First-principles data

## α-quartz SiO2(10-10) with 7.6 vicinal silanols per nm², after adsorbing 4.6 HF per nm², periodic surface cell, 1.31 nm² in area
r2SCAN+rVV10 results
remark: from a provisional projection
mean ICOHP per H-O bond, added H with 1 O neighbors: -8.79 eV
ICOBI bond index of the H–O bonds, averaged over added H with O coordination number 1: 0.71

## 1.9 HCl/nm² adsorbed on hydroxylated monoclinic ZrO2(001) with an initial bridging-OH coverage of 7.5 nm⁻², periodic surface cell, 1.07 nm² in area
r2SCAN+rVV10 results
remark: from a provisional projection
mean ICOHP per H-O bond, added H with 1 O neighbors: -9.16 eV
ICOBI bond index of the H–O bonds, averaged over added H with O coordination number 1: 0.76